First-principles data

| formula | symmetry | system | functional | energy given off on taking up solid CuS [eV per formula unit of CuS] | mass that the first step takes up as CuS [%] | energy given off on taking up solid Li2S [eV per formula unit of Li₂S] | mass that the first step takes up as Li2S [%] |
|---|---|---|---|---|---|---|---|
| Cs2TiS3 | Cmcm | species: CuS Li2S, start: crystal | r²SCAN+rVV10 | 0.21 | 35.9 | 0.18 | 11.2 |